Calculated properties

Experiment gives undoped MgTiO3 (geikielite, R-3) a band gap of 3.7 eV. We ran optPBE-vdW on a tungsten-on-titanium substitution (WTi) in LiNbO3-type MgTiO3 (1 in 8) and found that its calculated largest gap near E_F is 2.977 eV and its calculated HOMO-LUMO energy gap ΔE_HL is 0.000 eV. We ran r2SCAN+rVV10 on a tellurium-on-sulfur substitution (TeS) (site 1 of 4) in Ga5Al3Se4S4 (space group P3m1) (1 in 12) (remark: doubtful: it includes the strain energy of another functional's geometry) and found that its ΔE_sub is 1.36 eV. When a gallium-on-magnesium substitution (GaMg) in trirutile-type MgBi2O6 (1 in 4) is calculated with rVV10 (remark: doubtful: it includes the strain energy of another functional's geometry), the ΔE_sub is 1.11 eV. We ran DFT-PBEsol on the (100) surface of AlB2PAs2 (space group Imm2) (5.3 Å film) and found that its calculated E_g is 0.00 eV.